Computed values

DD-PBE0 on HSE06 geometries predicts that the silicon–oxygen complex (Si(Hf)–Oᵢ) in ferroelectric orthorhombic hafnium oxide (charge -1, spin 1/2, about C1 symmetry, nucleus: Hf with 8 O at 2.12 to 2.44 Å, 2.26 Å from the atom with the most spin) (remark: this charge is never the stable one; the electron may be partly the host's own; the isotropic part lacks core polarization) has an isotropic ¹⁷⁷Hf hyperfine coupling a of -17.0 MHz and an axial ¹⁷⁷Hf hyperfine coupling b (A∥ = a + 2b) of -0.88 MHz.